First-principles data

r2SCAN predicts that RbTlB2F8 (R-3m) has a self-trapped hole level depth of 3.71 eV and a self-trapping energy E_ST of a hole of 1.52 eV.

r2SCAN gives Si co-doped with In (10^18 cm⁻³) and Sb (10^19.8 cm⁻³) and grown at 900 °C a common logarithm of the number of holes per cubic centimeter of 7.100, a common logarithm of the compensating charge per cubic centimetre of 19.8, a common logarithm of the solubility per cubic centimeter of 14.56 and a dopant chemical potential relative to saturation of 0.402 eV.

r2SCAN predicts that Be2SrH6 (I4/mmm) has an average volume per atom of 10.9 A^3/atom.

r2SCAN+rVV10 gives RbCeO3H (Pmma) a density ρ of 4.90 g/cm3 and a cohesive energy of 5.15 eV per atom.